Computed values

| Compound | System | Method | Remark | B 1s binding energy (referenced to the vacuum level of the adsorbate-free surface, calibrated to one measured line) [eV] |
|---|---|---|---|---|
| OH-terminated m-ZrO2(-111) (4.5 bridging OH nm⁻²) | B atom (bonded to 3 F, and to O of the surface) of intact adsorbed BF3, adsorption density 0.75 nm⁻² | r²SCAN ΔSCF on r²SCAN+rVV10 geometries | its lab check passed, but had no case like this; a bond of the surface opens | 199.07 |
| bare Si0.5Ge0.5(100), with buckled dimers (p(2×2)) | B atom (in BF2; bonded to 2 F, and to Ge of the surface) of reacted BF3 (split into BF2 (on Ge) and F (on Si)), coverage 0.82 per nm² | PBEsol ΔSCF on r²SCAN+rVV10 geometries | its lab check passed, but had no case like this; one random arrangement of the alloy; other products may be lower; less sure, as electrons probably drifted into a level that the hole pulls down | 197.51 |